DFT results

tetragonal Ga2Th (110) [#141] was studied in r²SCAN+rVV10, where its surface energy equals 1.56 J/m^2.
Within HSE06+D3, monoclinic Cl2S2Zr [#12] is found to have a calculated minimum direct band gap of 2.27 eV, a mass density of 3.36 g/cc and an energy above the lowest-energy combination of other phases of -4 meV per atom.
rhombohedral BaCaO6Ti2 [#160] was studied in HSE06, where its calculated minimum direct band gap equals 3.87 eV.
Within r²SCAN, rhombohedral Ga15Li15Mg2O32 [#166] is found to have a calculated electronic band gap of 4.64 eV.
Within r²SCAN+rVV10, zinc-blende AsIn [#216] is found to have a mass density of 5.60 g/cc, an energy above the lowest-energy combination of other phases of -274 meV per atom and an E_coh of 3.21 eV atom⁻¹. In experiments on it, the density is 5.667 g/cm³ (zincblende) and the cohesive energy is 549 kJ/mol (zinc blende).
Within r²SCAN, orthorhombic O6RbTaW [#46] is found to have a cell volume per atom of 15.6 Å^3/atom.
Within r²SCAN, monoclinic Li2O4Te [#14] is found to have a mass density of 4.68 g/cc and an E_coh of 4.06 eV atom⁻¹. In the lab, Li2O4Te (tetragonal, distorted inverse spinel, P4122) shows a density of 4.48 g/cm³ (measured density).
cubic BLa3Pb [#221] was studied in r²SCAN, where its cell volume per atom equals 30.6 Å^3/atom.
tetragonal Cl3Rb5Te [#123] was studied in r²SCAN+rVV10, where its formation energy equals -1.88 eV atom⁻¹.
trigonal Al4CaRh2Si3 [#164] was studied in a learned potential, on a structure that the potential relaxed and DFT didn't, where its equilibrium volume V_0 from ML force field relaxation only (no DFT relaxation) equals 17.62 Å^3/atom, its ΔE_f with both energy and relaxation from an ML potential instead of DFT equals -0.572 eV atom⁻¹ and its ML-potential decomposition energy (negative if stable, structure relaxed by the potential and not by DFT) equals 56 meV per atom.
Within r²SCAN+rVV10, averaged at 300 K, vacancy-ordered double perovskite Cl6K2Ti is found to have an average hole effective mass of 1.76 m_e.
the ClV⁺ center in 3C-SiC with a back Sn atom under (−2, −2, −2)% strain was studied in VASP (PBE), where its longitudinal zero-field splitting equals 1529 MHz, its rhombic zero-field splitting parameter E equals 53.1 MHz, its Fermi contact interaction for carbon-13 at C1 equals 52.0 MHz and its anisotropic hyperfine constant b of ¹³C at C1 equals 18.5 MHz.
Within r²SCAN+rVV10, cubic CdF8Sr3 [#221] is found to have a formation energy of -3.83 eV atom⁻¹.
SiC: 4H-SiC with 1 C, 2 N and 1 P added, and 3 Si removed, structure cbda76 was studied in our DFT code (PBEsol), where its energy relative to the starting structure equals -12.96 eV.
B2 AlOs (100) was studied in GGA-PBE, where its vacuum work function equals 4.09 eV.
Mg2Zn5Ge4TeO18 [P3] was studied in GGA-PBEsol, where its mass density equals 5.89 g/cc.
tetragonal CsI5Sn2 [#140] was studied in HSE06, where its calculated electronic band gap equals 2.06 eV.
Within VASP (LDA), +2%-strained AlAs with one In atom knocked off its site is found to have an atomic displacement threshold energy (E_d) of 10.1 eV, a minimum electron energy for atomic displacement of 385 keV, a vacancy–interstitial pair formation energy of 5.25 eV and an energy barrier for return of 0.317 eV.
Pd3B [Pnma] was studied in r²SCAN, where its formation energy equals -0.27 eV atom⁻¹.
Within r²SCAN, cubic O7Ti2Tl2 [#227] is found to have a mass density of 7.87 g/cc, an energy above the lowest-energy combination of other phases of 85 meV per atom, an E_coh of 5.13 eV atom⁻¹ and a Fermi-level density of states of 0.03 per eV per atom.
Within r²SCAN+rVV10, cubic Ba3NPo [#221] is found to have a total magnetic moment per atom of 0.00 μB per atom.
half-Heusler NbRuSb was studied in HSE06, where its calculated minimum direct band gap equals 2.32 eV.
NdRhGe3 [I4mm] was studied in r²SCAN, where its mass density equals 7.95 g/cc, its energy above the lowest-energy combination of other phases equals -11 meV per atom and its Fermi-level density of states equals 0.30 per eV per atom.
Within r²SCAN+rVV10, rhombohedral Br2CSc2 [#166] is found to have a cell volume per atom of 19.9 Å^3/atom.